DFT results

Within PBEsol, a U2SbAsSe2(010) slab (P2_1/m) (6.0 Å thin film) is found to have a magnetic moment of 0.8 μ_B/atom. MnRh5Cu2 (I4/mmm) was studied in PBEsol, where its magnetic moment equals 0.2 μ_B/atom.